Calculated properties

formula & symmetry & functional & result \\
\hline
Zn$_2$BeO$_3$ & Cmc2$_1$ & the study of doping limits (r2SCAN, against HSE06's band edges) & E$_F$ − E$_V$ at the p-type doping limit 0.40 eV; n-type doping limit (E$_{CBM}$ − E$_F$) -0.56 eV; lower of the n-type and p-type doping limits -0.56 eV \\
digallium pentatelluride (Ga$_2$Te$_5$) & C2/m & the study of doping limits (r2SCAN+rVV10, against HSE06's band edges) & E$_F$ − E$_V$ at the p-type doping limit -0.26 eV; n-type doping limit (E$_{CBM}$ − E$_F$) -0.10 eV \\
InSiTe3 & R-3 & the study of doping limits (r2SCAN+rVV10, against HSE06's band edges) & E$_F$ − E$_V$ at the p-type doping limit 0.13 eV; n-type doping limit (E$_{CBM}$ − E$_F$) -0.25 eV \\
Mg4CdTe5 & I-4 & the study of doping limits (r2SCAN, against HSE06's band edges) & E$_F$ − E$_V$ at the p-type doping limit 0.20 eV; n-type doping limit (E$_{CBM}$ − E$_F$) 0.19 eV; lower of the n-type and p-type doping limits 0.19 eV \\
CdSb$_2$Se$_4$ & C2/m & the study of doping limits (r2SCAN+rVV10, against HSE06's band edges) & E$_F$ − E$_V$ at the p-type doping limit 0.41 eV; n-type doping limit (E$_{CBM}$ − E$_F$) 0.52 eV \\
HgZn$_2$Se$_3$ & Cc & the study of doping limits (r2SCAN+rVV10, against HSE06's band edges) & E$_F$ − E$_V$ at the p-type doping limit -0.30 eV; n-type doping limit (E$_{CBM}$ − E$_F$) -0.10 eV \\
InSiS3 & R-3 & the study of doping limits (r2SCAN+rVV10, against HSE06's band edges) & E$_F$ − E$_V$ at the p-type doping limit 0.73 eV; n-type doping limit (E$_{CBM}$ − E$_F$) -0.15 eV \\